At the r²SCAN level, Mg2Ru2Ga3 (C2/m, no. 12) shows an average of the 10 shortest interatomic distances from the Ru site of 2.696 Å.

According to HSE06+D3(BJ), C22H18N2O2S4 (P21/c, no. 14) (remark: without LO-TO splitting) has a highest phonon wavenumber at q = 0 (without LO–TO splitting) of 3219 cm-1.

At the r2SCAN+rVV10 level, Ti2Ru3Ni2Al3 (P4mm, no. 99) shows a computed band gap Eg of 0.00 eV.

According to r²SCAN, BaSr2Zn3O6 (C2, no. 5) (remark: doubtful) has an orientationally averaged effective hole mass (harmonic average) of 2.438 m_e.

According to HSE06+BSE, bromoform (CHBr3) (P63, no. 173) (at 4.5 GPa) has a lowest direct exciton binding energy of 1.032 eV, an E_opt (first bright exciton) of 4.094 eV and an index of refraction at 589 nm (excitons included) of 2.182.

At the MVS level, C6Cl6 (P21/c) (remark: doubtful) shows an average electron effective mass of 1.04 m_e.

According to HSE06+D3(BJ), TaNbO (P4mm, no. 99) has a N(E) within ~0.2 eV of EF of 0.403 states/eV per atom.

According to PBEsol, η-AuSn4 (Ccce) (+3% uniaxial strain along [010]) has a N(E) within ~0.2 eV of EF of 0.438 states/eV per atom and a uniaxial stress (tension positive) of 1.401 GPa.